Calculations on Cl<sub>2</sub>Cu<sub>2</sub>O<sub>4</sub>Sr<sub>3</sub> in #139 with HSE06 yield a computed minimum direct band gap of 3.39 eV.

Calculations on Br<sub>2</sub>Ca<sub>2</sub>Cl<sub>5</sub>Rb<sub>3</sub> in #139 with r2SCAN+rVV10 yield a computed minimum direct band gap of 5.31 eV.

With HSE06, we obtain for CaFeLa<sub>2</sub>O<sub>6</sub> in #2 a computed minimum direct band gap of 3.25 eV.

With HSE06, we obtain for CuLaO<sub>2</sub> in #194 a computed minimum direct band gap of 3.93 eV and a computed E<sub>g</sub>^SOC of 3.76 eV.

Calculations on NdSmGeBr2 in P3m1 with r2SCAN+rVV10 (remark: 4f levels left out) yield a computed minimum direct band gap of 0.53 eV.

With HSE06, we obtain for BaNiIrO6 in P312 a computed minimum direct band gap of 1.79 eV.

Calculations on Br<sub>8</sub>PbRb<sub>6</sub> in #148 with HSE06 yield a computed minimum direct band gap of 4.99 eV, a computed E<sub>g</sub>^SOC of 4.10 eV and a computed minimum direct band gap with spin-orbit coupling of 4.16 eV.

Calculations on Pb4P6N12S in I-43m with HSE06 yield a computed minimum direct band gap of 3.29 eV, a computed E<sub>g</sub>^SOC of 2.94 eV and a computed minimum direct band gap with spin-orbit coupling of 3.10 eV.